Computed values

formula & case & method & remark & result \\
\hline
gas-phase reaction AlMeCl2(NH2Me) → AlMeCl2 + MeNH2 & - & a collision-limit estimate on PBE0-D3(BJ) & not checked against measurements & log₁₀ of the upper-bound high-pressure-limit rate coefficient in s⁻¹ at 200 °C 2.1; log₁₀ of the upper-bound high-pressure-limit rate coefficient in s⁻¹ at 300 °C 5.0; log₁₀ of the upper-bound high-pressure-limit rate coefficient in s⁻¹ at 400 °C 7.0 \\
β-Si3N4(0001) with 6.0 NH2 and 6.0 NH per nm² & band of the Si-N stretch of NH2 bonded to Hf and Si (mixed with the motion of the slab's own bonds; 5 modes per cell) at the reacting site before the step N-HfCl3* + NH3 → N-HfCl2(NH2)* + HCl (earlier: HfCl4 binds at N-H and loses Cl as HCl), 1.5 nm² cell & r2SCAN+rVV10 & - & ⟨d⟩ of the stretching bonds 1.758 Å; bond-parallel Cartesian force constant k$_∥$ between the two bonded atoms 16.4 eV/Å²; proportion of the band due to the named motion 52 % \\
surface-hydroxylated α-Al$_2$O$_3$(0001) with bridge-bonded OH at an areal density of 15.3 nm⁻² & band of the bend of OH bonded to two Al (the 3rd highest in wavenumber of 4 such; one mode per cell) at the reacting site after the step O-SiMe3* + AlMe3 → O-AlMe2* + SiMe4 (earlier: SiMe3(NMe2) binds at O-H and loses NMe2 as HNMe2), lateral cell size 1.4 nm² & r2SCAN+rVV10 & such values missed their lab check in r2SCAN+rVV10; the product may have lower forms; less sure, as it couples to atoms that were held & harmonic wavenumber 813 1/cm; harmonic frequency ω of the deuterated analog (D for H) 640 1/cm \\
amorphous oxide with a metal composition of In:Ga:Zn = 2:3:1 & O atom (of those within 4 Å) whose 1s level changes most at an O vacancy (charge +2) & r2SCAN ΔSCF & not checked against measurements; a learned potential made the glass; without the cell's charged background, about 0.2 eV higher per unit of positive charge; some sites include a lasting rearrangement of the glass & O 1s BE shift vs. the defect-free film's O mean (average of the 4 sites with 1 In, 2 Ga, and 1 Zn nearest neighbors) 0.39 eV \\
amorphous In-Ga oxide (In:Ga = 1:2) & Ga atom (bonded to 4 O at 1.78 to 1.89 Å), defect-free, quenched sample 8 & DFT (r2SCAN) & such values missed their lab check; a learned potential made the glass & ⁷¹Ga quadrupolar coupling constant C_Q -17.1 MHz; electric-field-gradient (EFG) asymmetry η 0.47 \\
interstitial oxygen in amorphous gallium zinc oxide (Ga:Zn = 1:2) & - & DFT (r2SCAN) & a learned potential made the glass; not checked against measurements; it may sooner change its charge at most sites; a lower hop is often missed & standard deviation over sites of the lowest single-hop barrier (charge 0, the O-O bond passes to another pair of O) 0.31 eV \\
gas-phase insertion Pt(CH3)3Cp + SiHCl → Pt(SiHClCH3)(CH3)2Cp & - & ωB97M-V//ωB97X-D3(BJ) & this method missed its lab check on transition metals' reaction enthalpies & enthalpy of reaction at 298 K -332.9 kJ mol⁻¹; molar Gibbs energy change on reaction at 100 °C and a pressure of 1 bar -262.4 kJ mol⁻¹; molar Gibbs energy change on reaction at 200 °C and a pressure of 1 bar -243.4 kJ mol⁻¹; molar Gibbs energy change on reaction at 300 °C and a pressure of 1 bar -224.6 kJ mol⁻¹; molar Gibbs energy change on reaction at 400 °C and a pressure of 1 bar -205.9 kJ mol⁻¹ \\
H-covered InP(001), 2×2 reconstructed & reaction SiH4(g) + H* → SiH3* + H2(g) (exchange with a surface group; the molecule's H atom bonds to the surface group's H atom, and the rest of the molecule stays on the surface) at a surface P atom, one hydrogen atom per dimer, 1.39 nm² surface cell & RPBE//r2SCAN+rVV10 & not checked against measurements & E$_a$ from the adsorbed state 1.24 eV; energy of the transition state above the separated reactants 1.43 eV; overall barrier height, largest energy difference between any state and a later, higher one, counting desorption 1.43 eV \\
Al1 N1 & complex formed by scandium replacing aluminum and magnesium replacing aluminum (Sc$_{Al}$–Mg$_{Al}$), charge 0, spin 1/2, about Cs symmetry, nucleus: Sc with 4 N at 2.04 to 2.05 Å, part of the defect, 4.98 Å from the atom with the most spin & r2SCAN on HSE06 geometries & not checked against measurements & e²qQ/h of ⁴⁵Sc -9.85 MHz \\
Ge(100)-(2×1):H with H–Ge–Ge–H dimers & C atom (in C9H24HfN3; bonded to 3 H and N; one of 3 alike) of the adsorbed product of the step Ge-H* + Hf(NEtMe)4 → Ge-Hf(NEtMe)3* + HNEtMe, surface concentration Γ = 0.78 nm⁻² & HSE06 ΔSCF on r2SCAN+rVV10 geometries & not checked against measurements; the product may have lower forms & C 1s binding-energy shift relative to gas-phase Hf(NEtMe)4 (C bonded to 3 H and N), averaged over 4 atoms of this kind -0.65 eV \\
Ga on Al's site near the interface of Al2O3 on Al0.25Ga0.75N(0001) & 4.8 Å into the amorphous Al2O3 from interface 1, the Ga face, (0001), of Al0.25Ga0.75N against Al2O3, at a site bonded to 4 O & hybrid DFT (HSE06) & one site in one model; a metastable level; this method missed its lab check & energy of the -1/-2 transition level relative to the valence-band edge of Al$_{0.25}$Ga$_{0.75}$N 3.39 eV; (-1/-2) charge transition level below the CBM of Al$_{0.25}$Ga$_{0.75}$N 0.32 eV; (-1/-2) charge transition level above the VBM of amorphous Al$_2$O$_3$ 4.00 eV; trap level (-1/-2) below E$_C$ of a-Al$_2$O$_3$ 1.44 eV \\
gas-phase RuOF$_4$ + CH$_3$CH(CH$_3$)OH ⟶ RuO(CH$_3$CH(CH$_3$)O)F$_3$ + HF & - & transition-state theory with Eckart tunneling on PBE0-D3(BJ)//ωB97X-D3(BJ) & the same calculation in ωB97M-V missed its lab check on rates; overstated, as the saddle lies below the reactants & log₁₀ of the second-order rate constant (cm³ molecule⁻¹ s⁻¹) in the infinite-pressure limit at 100 °C -13.6; log₁₀ of the second-order rate constant (cm³ molecule⁻¹ s⁻¹) in the infinite-pressure limit at 200 °C -14.0; log₁₀ of the second-order rate constant (cm³ molecule⁻¹ s⁻¹) in the infinite-pressure limit at 300 °C -14.2; log₁₀ of the second-order rate constant (cm³ molecule⁻¹ s⁻¹) in the infinite-pressure limit at 400 °C -14.3 \\